At the DFT-r2SCAN level, the 12 In atoms in a-In–Ga–Zn–O with cation ratio In:Ga:Zn = 1:4:1 (non-defective cell, melt-quench realization 6) (remark: not checked against measurements; a learned potential made the glass) shows a standard deviation over atoms of the initial-state In 1s shift of 0.31 eV, a lowest initial-state In 1s binding-energy shift (relative to their mean) of -0.53 eV and a highest initial-state In 1s binding-energy shift (relative to their mean) of 0.59 eV. According to DFT-r2SCAN, the 12 In atoms in amorphous oxide of In and Ga in the atomic ratio 1:5 (non-defective cell, melt-quench realization 5) (remark: not checked against measurements; a learned potential made the glass) has a standard deviation over atoms of the initial-state In 1s shift of 0.29 eV, a lowest initial-state In 1s binding-energy shift (relative to their mean) of -0.44 eV and a highest initial-state In 1s binding-energy shift (relative to their mean) of 0.56 eV. At the DFT-r2SCAN level, the 24 In atoms in amorphous InGaZnO4 (cooled at 3 K/ps) (defect-free, quenched sample 6) (remark: not checked against measurements; a learned potential made the glass) shows a standard deviation over atoms of the initial-state In 1s shift of 0.35 eV, a lowest initial-state In 1s binding-energy shift (relative to their mean) of -0.52 eV and a highest initial-state In 1s binding-energy shift (relative to their mean) of 0.70 eV.